DFT (PBEsol) predicts that the orthorhombic Ni3Al (100) surface (space group Pmmn) (8.1 Å slab) has a density of states within about 0.2 eV of the Fermi energy of 1.373 states/eV per atom.
DFT (PBEsol) gives a film, in (110) orientation, of Ni2CuSb (≈10 Å thick, Cu → Zn substitution at the outermost Cu sites) a density of states within about 0.2 eV of the Fermi energy of 0.582 states/eV per atom.
DFT (r2SCAN) gives a film, in (001) orientation, of Au2Ga5 (thickness: approx. 10 Å, indexing: ordered cell) a density of states within about 0.2 eV of the Fermi energy of 0.301 states/eV per atom.
hybrid DFT (HSE06) predicts that the (100) surface of NiAl2 (space group Immm) (7.8 Å film) has a density of states within about 0.2 eV of the Fermi energy of 0.191 states/eV per atom.
hybrid DFT (HSE06) gives a film, in (010) orientation, of NbPd2 (≈10 Å thick, Pd → Pt substitution at the outermost Pd sites) a density of states within about 0.2 eV of the Fermi energy of 0.595 states/eV per atom.
HSEsol predicts that a film, in (100) orientation, of MoRu2Ni (approximately 8 Å in thickness, {11-20}-oriented in the parent hexagonal frame, copper in place of the outermost nickel) has a density of states within about 0.2 eV of the Fermi energy of 0.735 states/eV per atom.
rVV10 predicts that rhombohedral Hf2VS6 (space group R-3) has a density of states within about 0.2 eV of the Fermi energy of 0.520 states/eV per atom, a spin polarization P close to the Fermi level of 96.59 % and a largest local magnetic moment (spin contribution) of 1.069 μ_B.
hybrid DFT (HSE06) predicts that tetragonal Au2Cu2Sn (space group P4/mbm) has a density of states within about 0.2 eV of the Fermi energy of 0.202 states/eV per atom.
HSE12 gives the (010) surface of Mg2Y2Cu (space group Ibam) (13.5 Å film) a density of states within about 0.2 eV of the Fermi energy of 0.635 states/eV per atom.
HISS predicts that the tetragonal MgPd5Ag4 (101) surface (space group P4/mmm) (6.2 Å slab) has a density of states within about 0.2 eV of the Fermi energy of 0.166 states/eV per atom.
DFT (PBEsol) predicts that the orthorhombic La2Sb (001) surface (space group Pnma) (15.7 Å slab) has a density of states within about 0.2 eV of the Fermi energy of 1.209 states/eV per atom.
r2SCAN+SOC predicts that the tetragonal Mo4BSi (101) surface (space group P4/mcc) (5.5 Å slab) has a density of states within about 0.2 eV of the Fermi energy of 0.590 states/eV per atom.
DFT (r2SCAN) predicts that ScNi (space group Pm-3m) has a density of states within about 0.2 eV of the Fermi energy of 0.640 states/eV per atom and a mean Fermi speed of 6.237 10⁵ m/s.
DFT (LDA) predicts that the tetragonal Ca4Sn2N (001) surface (space group I4_1/amd) (14.3 Å slab) has a density of states within about 0.2 eV of the Fermi energy of 0.718 states/eV per atom.
v2-sregTM predicts that ScPd5Ag2 (space group I4/mmm) (remark: doubtful) has a density of states within about 0.2 eV of the Fermi energy of 0.548 states/eV per atom.
DFT (PBEsol) predicts that the orthorhombic Ca2Au3Al4Si2 (110) surface (space group Cmmm) (4.1 Å slab) (remark: doubtful) has a density of states within about 0.2 eV of the Fermi energy of 0.534 states/eV per atom.